Simulation summary

formula & system & theory & remark & Ez in the film (+z along the out-of-plane polarization) [MV/cm] \\
\hline
WZ Al0.67Sc0.33N(0001) between Zr-terminated ZrB2(0001) plates with no voltage across them & 8 cation layers thick, ordered alloy with zigzag minority-cation chains, AlB2-type ZrB2 strained to match the film, abrupt interfaces, single domain & PBEsol on r2SCAN+rVV10 geometries & not checked against measurements; carriers spilled into the film in r2SCAN+rVV10, so barriers and fields reflect a pinned band edge, not the interface & 7.6 \\
orthorhombic (Pca2_1) Hf0.5Zr0.5O2(111) ferroelectric capacitor with Ru(0001) electrodes at zero bias & 6 cation planes thick, ordered alloy, at +2% biaxial strain, hcp Ru strained to fit the film, abrupt single-domain model, polarization counted from cubic fluorite & LDA on r2SCAN+rVV10 geometries & not checked against measurements & 1.1 \\